DFT results

[r2SCAN+rVV10] LiF(100) surface, ligand transfer F* + SiCl3(CH3) → Cl* + SiFCl2(CH3), which hands Cl to a top Li atom (originally bonded to 5 F), simulation cell with a 1.18 nm² cross-section parallel to the surface: zero-point correction to the activation barrier from the adsorbed state = 0.03 eV, ZPE correction to E_TS (referenced to separated reactants) = 0.04 eV, ZPE correction to E_ads before reaction = 0.01 eV
[LAK on r2SCAN geometries] In-Zn-O in the amorphous phase (In:Zn at. ratio 5:1), O atom (neighbours In at 2.04 Å (which has 5 O), In at 2.12 Å (5 O), In at 2.27 Å (6 O), Zn at 2.35 Å (5 O); 2.58 Å from the defect) at an O vacancy (charge +2; the missing O was bonded to 3 In and 1 Zn; nearest metals Zn at 2.1 Å, In at 2.4 Å, In at 2.5 Å, In at 2.6 Å and In at 3.1 Å) (remark: such values missed their lab check; a learned potential made the glass): ¹⁷O quadrupole coupling constant (C_Q) = -3.58 MHz, quadrupolar asymmetry = 0.66
[r2SCAN meta-GGA] amorphous Ga-Zn oxide (Ga:Zn = 1:5), O atom (bonded to 1 Ga and 3 Zn; 2.60 Å from the defect) at an O vacancy holding one H (charge +1; as H on metal; the missing O was bonded to 1 Ga and 3 Zn; nearest metals Zn at 1.9 Å, Ga at 2.0 Å, Zn at 2.0 Å, Zn at 2.4 Å and Zn at 3.1 Å) (remark: such values missed their lab check; a learned potential made the glass): ¹⁷O quadrupole coupling constant (C_Q) = 3.38 MHz, quadrupolar asymmetry = 0.23
[optB86b-vdW on r2SCAN geometries] IrSi in Pnma, orthorhombic, Rh_Ir center, chemical potentials bounded by the elemental phases or spontaneous vacancy formation, competing compounds not considered (remark: not checked against measurements): defect formation energy of dissolved Rh, Ir-rich chemical potentials, bulk Rh reference = -0.32 eV, defect formation energy of dissolved Rh, Si-rich chemical potentials, bulk Rh reference = -1.62 eV
[HSE06 hybrid DFT] GaN, F_N-F_N pair, charge +1, spin 1/2, about C1 symmetry, nucleus: Ga with 1 F at 1.88 Å, 2 N at 1.92 to 1.93 Å and 1 Ga at 2.51 Å, 3.19 Å from the atom with the most spin (remark: this charge is never the stable one): ⁶⁹Ga nuclear quadrupole coupling eQV_zz/h = 48.5 MHz, η_EFG = 0.11, atomic spin population (Voronoi partitioning) = 0.162 electrons, atomic s spin population ρ_s (PAW sphere) = 0.055 electrons, N_p↑ − N_p↓ in the atom's PAW sphere = 0.069 electrons, N_d↑ − N_d↓ in the atom's PAW sphere = 0.006 electrons
[r2SCAN+rVV10] shorted capacitor of tetragonal (P42/nmc) Hf0.5Zr0.5O2 (100) between O-ended IrO2(100) electrodes, 8 cation planes thick, ordered alloy, clamped to the polar phase's lattice, pseudocubic indices, fourfold axis in the plane along the polar phase's long axis, rutile IrO2 strained to fit the film, abrupt single-domain model, at the wider of its two interfaces (remark: not checked against measurements; an electrode reconstructed; the film reconstructed here): distance along the interface normal from the film's last cations to the 1st electrode layer = 1.67 angstrom, rumpling of the electrode's first atomic plane = 0.36 angstrom, areal Bader charge density of the nearer half of the electrode = -1.27 e/nm², average Bader charge per O atom in the film's outermost O layer = -1.13 e, greatest out-of-plane protrusion of the film's O atoms past its interfacial cation layer = 1.15 angstrom
[HSE06 hybrid DFT] beta-Ga2O3 in C2/m, Ti on Ga's site next to a vacancy of Ga, charge +1, spin 1/2, on the Ga site with 4 O at a mean 1.84 Å and the Ga site with 4 O at a mean 1.84 Å, about C2 symmetry, nucleus: O with 2 Ga at 1.87 to 2.03 Å and 1 Ti at 2.05 Å, 3.15 Å from the atom with the most spin, mean of 2 alike (remark: the ground state is unsure; may be spin-contaminated): ¹⁷O HFC principal value A_ii (lowest in magnitude) = -25.5 MHz, oxygen-17 hyperfine interaction tensor eigenvalue with the middle absolute value = -26.5 MHz, principal component of A(¹⁷O) with the largest absolute value = 217 MHz, core contribution to the ¹⁷O Fermi contact term = -70.0 MHz
[rev-vdW-DF2] SiHCl3 adsorbed on the Si-terminated NiSi2(111) surface pre-covered by 8.7 Cl nm⁻², 1.15 nm² of surface per periodic cell (remark: this method missed its lab check on clean surfaces; the surface itself rearranges): adsorption energy E_ads (negative = bound) = -0.33 eV, ΔΔE_ads vs. clean surface (positive = weaker binding) = 0.07 eV
[r2SCAN meta-GGA] Ir in Fm-3m, cubic, cleavage through a sheet of La on Ir sites in the (111) plane, La at the cleaved surface after relaxation, La areal density 3.91 nm⁻², i.e. 1 per 4 in-plane primitive cells, uncharged cell, interlayer spacing 2.22 Å at the cut (remark: r2SCAN probably overstates the clean faces' magnetism): workfunction (of the face with La) = 2.19 eV
[LAK on r2SCAN geometries] amorphous Ga-Zn oxide (Ga:Zn = 5:1), Ga atom (bonded to 4 O; 3.79 Å from the defect) at interstitial H (charge +1; as a hydroxyl; nearest metals Ga at 2.4 Å, Ga at 2.5 Å, Ga at 2.9 Å, Ga at 3.1 Å and Zn at 3.3 Å) (remark: such values missed their lab check; a learned potential made the glass): ⁷¹Ga quadrupolar coupling constant C_Q = 31.7 MHz
[DFT (PBEsol)] Ga-doped wurtzite Zn0.67Mg0.33O with Ga on 8.33% of cation sites and charge-compensating vacancies on 4.17% of cation sites, no applied stress, one SQS realization with cell contents Zn26Mg16Ga4O48, uniformly poled (one domain) (remark: not checked against measurements): piezoelectric tensor element e33 = 1.71 C/m², piezoelectric tensor element e31 = -0.59 C/m², piezoelectric tensor element e15 = -0.42 C/m², piezoelectric stress constant e31,f of a clamped thin film = -1.71 C/m²
[r2SCAN ΔSCF on r2SCAN+rVV10 geometries] clean (100) facet of the cubic polymorph of TaN (distorted structure), Si atom (bonded to 2 H and N, and to N of the surface) of intact adsorbed trisilylamine, adsorbed at a surface density of 0.65 × 10¹⁴ per cm² (remark: not checked against measurements; the thin slab distorts; the surface is metastable, as it has a lower form; the slab is probably too thin, so it may be 0.4 eV off; at best metastable, as a reacted form is lower; a bond of the surface opens): vacuum-referenced Si 2p3/2 BE shift (adsorbate-free substrate's work function added) from the gas-phase SiH3(NSi2H6) value for Si with bonds to 3 H and N = -2.29 eV, initial-state part of the Si 2p3/2 shift (relative to Si bonded to 3 H and N in gaseous SiH3(NSi2H6), after adding the adsorbate-free surface's work function) = 0.32 eV, final-state (screening) part of the Si 2p3/2 shift (relative to Si bonded to 3 H and N in gaseous SiH3(NSi2H6), after adding the adsorbate-free surface's work function) = -2.61 eV
[r2SCAN+rVV10] adsorbate-free monoclinic HfO2(-111), band of the umbrella of CH3 bonded to Si (2 modes per cell) at the reacting site after the step SiMe2(NMe2)2 → SiMe2(NMe2)* + NMe2*, cell covering 1.3 square nanometres (remark: such values missed their lab check in r2SCAN+rVV10; the product may have lower forms): harmonic vibrational frequency of the band's lowest mode = 1268 1/cm, harmonic wave number of the uppermost mode in the band = 1281 1/cm
[PBE0-D3(BJ)//ωB97X-D3(BJ)] the gas-phase protolysis Cu(dmap)2 + HN(CH3)2 → Cu(N(CH3)2)(dmap) + Hdmap, Hdmap: 1-dimethylamino-2-propanol, dmap: 1-dimethylamino-2-propoxide (remark: the same calculation in ωB97M-V missed its lab check on transition metals' reaction enthalpies): enthalpy of reaction at 298 K = 87.2 kJ/mol
[PBEsol ΔSCF on r2SCAN+rVV10 geometries] pristine surface of amorphous Al2O3, C atom (bonded to 2 H, O and C) of intact adsorbed EtOH, adsorbed at a surface density of 0.90 × 10¹⁴ per cm² (remark: one small patch, and a learned potential made the glass; at best metastable, as a reacted form is lower): C 1s binding energy (referenced to the vacuum level of the adsorbate-free surface, calibrated to one measured line) = 293.15 eV
[rev-vdW-DF2] reaction AlH3(N(CH3)3)* → AlH3* + N(CH3)3* on Al/Co-terminated CoAl(110) precovered with 14.3 Al per nm², 0.91 nm² of surface per periodic cell: Al–N distance in the transition state, breaking bond = 3.32 angstrom, absolute value of the transition-state imaginary frequency, frozen slab = 73 1/cm, net charge on the adsorbate at the saddle point (Bader partitioning) = -1.05 e, ZPE(TS) − ZPE(reactant state) = -0.08 eV